Calculated properties

At the r2SCAN ΔSCF on r2SCAN+rVV10 geometries level, a surface Al atom (bonded to 6 Ni and 2 Al, and to N of the adsorbate; 0.2 Å above the adsorbate-free surface's top heavy atom) beside intact adsorbed N2H4 on clean (110) surface of NiAl (coverage 1.08 per nm²) (remark: its lab check passed, but had no case like this; its calibration, in a metal, may not carry over) shows a core-level Al 2p3/2 binding energy (from the Fermi level, calibrated to one measured line) of 72.67 eV.